According to HSE, C_S defect in a free-standing 2H-MoS2 monolayer (remark: a lower bound, as the guest's own compounds aren't counted; not checked against measurements) has an E_form (neutral), Mo-rich, C from graphite of 2.53 eV and an E_form (neutral), S-rich, C from graphite of 3.99 eV.
According to r²SCAN+rVV10, Mo_B in free-standing monolayer h-BN (remark: depends on the cell's size; a lower bound, as the guest's own compounds aren't counted; not checked against measurements) has a defect formation energy in the neutral charge state, B-rich limit, bulk bcc Mo as the Mo reservoir of 6.75 eV and a defect formation energy in the neutral charge state, N-rich limit, bulk bcc Mo as the Mo reservoir of 4.07 eV.
At the HSE level, a vacancy of P beside a vacancy of P in the same plane in free-standing monolayer phosphorene (remark: depends on the cell's size; not checked against measurements) shows a formation energy when neutral (from black P) of 1.51 eV and a formation energy when neutral (with P from the monolayer itself) of 1.53 eV.
At the HSE level, N substituting for Se in an isolated 2H-WSe2 monolayer biaxially stretched by 4% (remark: not checked against measurements) shows an E_f(q = 0), N2 gas and solid Se references of 1.99 eV.
According to HSE, an adatom of S on free-standing monolayer WS2 (2H) under 2% biaxial compression (remark: not checked against measurements) has an E_f (q = 0) vs. α-S of 1.33 eV, an E^f(q = 0) at the W-rich limit of 2.68 eV and an E^f(q = 0) at the S-rich limit of 1.33 eV.
At the HSE level, Sb_S in free-standing monolayer 1T-HfS2 (remark: a lower bound, as the guest's own compounds aren't counted; not checked against measurements) shows a ΔHf(q = 0), Hf-rich, Sb referenced to its elemental solid of 0.90 eV and a ΔHf(q = 0), S-rich, Sb referenced to its elemental solid of 3.56 eV.
At the r²SCAN+rVV10 level, Al on Se's site in free-standing monolayer 2H-MoSe2 (remark: not checked against measurements) shows a formation energy when neutral (from fcc Al and solid Se) of 3.44 eV.
According to HSE, Nb on Mo's site in free-standing monolayer 2H-MoTe2 (remark: a lower bound, as the guest's own compounds aren't counted; not checked against measurements) has a defect formation energy in the neutral charge state, Mo-rich limit, bulk bcc Nb as the Nb reservoir of -0.57 eV and a defect formation energy in the neutral charge state, Te-rich limit, bulk bcc Nb as the Nb reservoir of -1.57 eV.
At the HSE level, CH on Te's site in free-standing monolayer GaTe (remark: not checked against measurements) shows a formation energy when neutral (from graphite, H2 gas and solid Te) of 2.76 eV.
According to r²SCAN+rVV10, Re_Mo defect in a free-standing MoSi2N4 monolayer (remark: depends on the cell's size; not checked against measurements) has a defect formation energy in the neutral charge state, with chemical potentials set by hcp Re and bcc Mo of 2.21 eV.
According to HSE, C_In defect in a free-standing InSe monolayer (remark: not checked against measurements) has a formation energy when neutral (from graphite and solid In) of 5.27 eV.
According to HSE, free-standing puckered SnSe ML with Cl at one Se site (remark: depends on the cell's size; a lower bound, as the guest's own compounds aren't counted; not checked against measurements) has an E_f (q = 0, Sn-rich, μ_Cl from Cl2 gas) of -0.36 eV and an E_f (q = 0, Se-rich, μ_Cl from Cl2 gas) of 0.43 eV.